Simulation summary

| formula | functional | remark | result |
|---|---|---|---|
| Pnma CaSnO3(100) on Pnma YScO3(001), fit 4 | r2SCAN+rVV10 | - | work of separation 3.15 J/m²; shortest distance across 2.07 Å; interface dipole 0.266 eV |
| film of Fm-3m TaN(100) on Pnma CaSc2O4(001) | r2SCAN+rVV10 | this method failed a lab check: work of separation | work of separation 2.05 J/m² |
| film of I-42d AgAlSe2(101) on I-42d CuAlTe2(110) | r2SCAN+rVV10 | - | work of separation 0.362 J/m²; shortest distance across 2.42 Å; interface dipole 0.118 eV |
| film of Pna2_1 ZnGeN2(100) on Pna2_1 MgSiN2(100) | r2SCAN+rVV10 | - | work of separation 4.42 J/m²; shortest distance across 1.76 Å; interface dipole 0.873 eV |
| film of Fm-3m TiN(100) on C2/m TiO(20-1) | r2SCAN+rVV10 | - | work of separation 3.34 J/m²; shortest distance across 2.10 Å; contact potential -0.00693 eV |
| film of Pm-3m TmMg(111) on R-3c InF3(0001) | r2SCAN+rVV10 | this method failed a lab check: work of separation | work of separation 3.87 J/m² |
| film of P6_3mc PbI2(0001) [4H polytype] on Pnma YCuS2(001) | r2SCAN+rVV10 | - | work of separation 0.178 J/m²; shortest distance across 2.85 Å; interface dipole -0.419 eV |
| film of F-43m InAs(110) on Fm-3m PbS(100), lattice match 2 | r2SCAN+rVV10 | - | work of separation 0.559 J/m²; shortest distance across 2.61 Å; interface dipole 0.910 eV |
| Fm-3m PbS(100) on F-43m InP(100) | r2SCAN+rVV10 | - | work of separation 0.795 J/m²; shortest distance across 2.76 Å; interface dipole -0.544 eV |
| film of P6_3/mmc Mg(0001) on Fm-3m KI(100) | r2SCAN+rVV10 | this method failed a lab check: work of separation | work of separation 0.215 J/m² |
| film of Fm-3m Ni(100) on R-3c InF3(10-14), lattice match 2 | r2SCAN+rVV10 | this method failed a lab check: work of separation | work of separation 1.81 J/m² |
| film of Pm-3m KNiF3(100) on Pm-3m BaSnO3(100) | r2SCAN+rVV10 | - | work of separation 2.36 J/m²; shortest distance across 1.94 Å; interface dipole 1.57 eV |
| film of R-3c Al2O3(0001) on C2/c Y2SiO5(11-1) | r2SCAN+rVV10 | - | work of separation 2.00 J/m²; shortest distance across 1.73 Å; interface dipole 0.273 eV |
| film of Fm-3m BaF2(111) on Fm-3m SrCl2(111) | r2SCAN+rVV10 | - | work of separation 0.385 J/m²; shortest distance across 2.35 Å; interface dipole -0.912 eV |
| film of Fm-3m SrF2(110) on Fd-3m CoCr2O4(110) | r2SCAN+rVV10 | - | work of separation 1.10 J/m²; shortest distance across 1.98 Å; interface dipole -1.64 eV |
| film of Fm-3m ScN(100) on P-3m1 CaMg2N2(0001) | r2SCAN+rVV10 | - | work of separation 1.13 J/m²; shortest distance across 2.20 Å; interface dipole 0.116 eV |